* Ca2Pt7AlAs3 in #119: r2SCAN Ca 3d PDOS at E_F (states/eV/Ca atom) 0.13, Pt 5d PDOS at E_F (states/eV/Pt atom) 0.33, Al 3p PDOS at E_F (states/eV/Al atom) 0.078, As 4s PDOS at E_F (states/eV/As atom) 0.025, As 4p PDOS at E_F (states/eV/As atom) 0.33
* ScMgRhCu in #216: r2SCAN Sc 3d PDOS at E_F (states/eV/Sc atom) 0.93, Rh 4d PDOS at E_F (states/eV/Rh atom) 0.47, Cu 3d PDOS at E_F (states/eV/Cu atom) 0.087
* NbPt7 in #12: r2SCAN Nb 4d PDOS at E_F (states/eV/Nb atom) 0.39, Pt 5d PDOS at E_F (states/eV/Pt atom) 0.66
* CuZn3 in P63/mmc: r2SCAN Cu 3d PDOS at E_F (states/eV/Cu atom) 0.058, Zn 3d PDOS at E_F (states/eV/Zn atom) 0.005
* Ca3MgZn in #221: r2SCAN Ca 3d PDOS at E_F (states/eV/Ca atom) 0.82, Zn 3d PDOS at E_F (states/eV/Zn atom) 0.004
* Ta2NiSe6 in #12: r2SCAN+rVV10 Ni 3d PDOS at E_F (states/eV/Ni atom) 0.14, Ta 5d PDOS at E_F (states/eV/Ta atom) 0.47, Se 4p PDOS at E_F (states/eV/Se atom) 0.059
* Cu2RuGa in P4/mmm: r2SCAN Cu 3d PDOS at E_F (states/eV/Cu atom) 0.11, Ru 4d PDOS at E_F (states/eV/Ru atom) 0.96, Ga 4s PDOS at E_F (states/eV/Ga atom) 0.050, Ga 4p PDOS at E_F (states/eV/Ga atom) 0.15
* AgAu6Sn in #187: r2SCAN Ag 4d PDOS at E_F (states/eV/Ag atom) 0.042, Au 5d PDOS at E_F (states/eV/Au atom) 0.073, Sn 5s PDOS at E_F (states/eV/Sn atom) 0.11, Sn 5p PDOS at E_F (states/eV/Sn atom) 0.33